Calculated properties

## ZrNb3C (Pnma)
DFT (LDA) results
ΔE_f: -0.1 eV per atom

## Mn3Pd5Sn2 (R-3m)
DFT (r2SCAN) results
area-averaged γ of the equilibrium crystal shape (ECS): 1.178 J m-2
particle flatness (Wulff model): 1
elongation of the equilibrium crystal shape: 1.01
E_f of a 5 nm nanoparticle: -0.363 eV per atom

## CsEr6CI12 (R-3)
DFT (r2SCAN) results
ΔE_f: -1.5 eV per atom

## MgHf16Zr16N32 (R3m), no spin
DFT (r2SCAN) results
volume: 12 Å^3/atom

## KNdO2 (R-3m)
hybrid DFT (HSE06) results
remark: 4f levels left out
computed smallest direct gap: 5.23 eV

## Nb5Se (Cmmm), no spin
DFT (r2SCAN) results
volume: 18 Å^3/atom

## CaNi2Ge2 (I4/mmm), (001) surface, no spin
r2SCAN+rVV10 results
work function Φ: 2.5 eV

## KSbSe2 (P-1)
hybrid DFT (HSE06) results
computed smallest direct gap: 2.10 eV

## Fe5Ge2 (C2/m)
DFT (r2SCAN) results
G-modulus: 55 GPa
Young's modulus: 147 GPa

## La4TeS3 (R-3m)
DFT (r2SCAN) results
G-modulus: 39 GPa
Young's modulus: 99 GPa

## Zn4V2O9 (P21), point defect Na_{Zn}
the study of a defect in HSE06 (on r2SCAN's structures) results
HSE06 donor ionization energy: 3.44 eV
defect acceptor charge transition level (CTL) relative to E_V from the HSE06 hybrid functional: 0.62 eV
distance of the deepest charge transition level from the closer band edge, calculated with HSE06: 0.62 eV

## Mg18Hg17InS36 (C2)
r2SCANh results
ΔE_f: -1.0 eV per atom